ThRh2B2C (space group I4/mmm); GGA-PBEsol; density of states N(E) averaged over approximately EF ± 0.4 eV 0.230 states/eV per atom
MgHf4Zr5 (space group P4/mmm), (110) surface, 8.9 Å film; GGA-PBEsol; E_surf 1.63 J/m2
Cs3RbAg2Bi2 (space group Pm); HISS+SOC; theoretical largest eigenvalue gap in the neighborhood of the Fermi level 1.151 eV; theoretical energy gap between occupied and unoccupied states 1.151 eV; modulus of rigidity (Hill average) 5.37 GPa; Young's modulus (Voigt–Reuss–Hill average) 14.19 GPa; Poisson's ratio from the Hill-averaged bulk and shear moduli 0.320
InSiTe3 (space group P-31m), nanosheet, layer count 2; rev-vdW-DF2; directionally averaged hole effective mass (harmonic mean) 0.303 m_0
Ti2GaN, film, in (11-20) orientation,, film thickness ~9 Å, plane indexed on the ordered lattice, Zr replacing the outermost Ti atoms; HSEsol; net spin moment 0.00 Bohr magnetons per atom
Co4Pt2Cu (space group R-3m), (11-20) surface, 6.5 Å thin film; GGA-PBEsol; E_vac − EF 4.82 eV
HfV2B6 (space group P6/mmm); GGA-PBEsol; lowest Γ-point phonon frequency excluding acoustic modes (imaginary reported as negative) 241.8 1/cm
La4PdZn (space group P4/mcc), (101) surface, 9.3 Å thin film; WC; E_vac − EF 2.12 eV